hydroxylated w-ZnO(10-10) (3.0 terminal OH, 3.0 bridging OH and 3.0 H2O per nm²), reaction O-H* + Hf(NMe2)4 → O-Hf(NMe2)3* + HNMe2 (first ligand exchange), 1.34 nm² slab cell by r2SCAN+rVV10 → d(H–N) at the TS (bond formed) 1.43 Å, d(Hf–O) at the TS (bond formed) 2.19 Å, TS bond length of the O–H bond that is cleaved 1.12 Å, TS bond length of the Hf–N bond that is cleaved 2.17 Å, lower-bound estimate of the transition structure's imaginary frequency 138 1/cm
SiO2(101) (α-cristobalite, 4.9 single silanols/nm²), reaction Ga-O-H* + Sn(NMe2)4 → Ga-O-Sn(NMe2)3* + HNMe2 (next cycle's ligand exchange; following O-H* + GaMe3 → O-GaMe2* + CH4 and then O-GaMe2* + H2O → O-GaMe(OH)* + CH4 and then O-GaMe(OH)* + H2O → O-Ga(OH)2* + CH4; the grafted Ga is bonded to one O and one OH of the surface), periodic cell with a 1.63 nm² cross section by r2SCAN+rVV10 (remark: the starting surface has a lower form) → TS bond length of the new H-N bond 1.33 Å, TS bond length of the new Sn-O bond 2.29 Å, TS bond length of the scissile O-H bond 1.21 Å, TS bond length of the scissile Sn-N bond 2.16 Å, lower bound on the imaginary barrier frequency ω‡ 1013 1/cm